Computed values

interstitial H in amorphous InGaZnO4 (cooled at 3 K/ps), 168-atom sample no. 3 by HSE06 hybrid DFT (remark: a learned potential made the glass; the activation energy is too high, to judge by measurements) → E_m (long-range, from the deepest site), q = +1 1.12 eV
interstitial H in non-crystalline Ga2O3, structure 5, 180 atoms per cell by HSE06 (relaxed in HSE06) (remark: a learned potential made the glass; the activation energy is too high, to judge by measurements) → E_m (long-range, from the deepest site), q = +1 1.42 eV